crystal & symmetry & theory & result \\
\hline
PdRh$_{3}$Ca$_{2}$Ge$_{4}$ & P$\bar{4}$m2 & r2SCAN meta-GGA & ΔH$_{f}$ -0.75 eV atom⁻¹ \\
MgHfPdZn & F-43m & r2SCAN meta-GGA & elastic constant C$_{11}$ 150 GPa; elastic constant C$_{12}$ 102 GPa; elastic constant C$_{44}$ 69.2 GPa \\